Task: estimate the DFT-r2SCAN result for an O vacancy near the interface of SiO2 on Si0.5Ge0.5(001) strained to Si (3.0 Å into the amorphous SiO2 from interface 2, at a site bonded to 2 Si, Fermi level at the VBM of Si0.5Ge0.5, against O2 molecules) (remark: one site in one model; not checked against measurements).
Answer: formation energy of the defect with charge q = 0 6.25 eV

Q: What does r²SCAN+rVV10//rev-vdW-DF2 give for Ti(CH₃)(NH)Cl₃* on N/Ti-terminated TiN(100) (remark: the same calculation in rev-vdW-DF2 missed its lab check)?
A: The formation energy E_f with respect to solid titanium and gaseous CH₄, HCl, NH₃ and H₂ is -7.09 eV.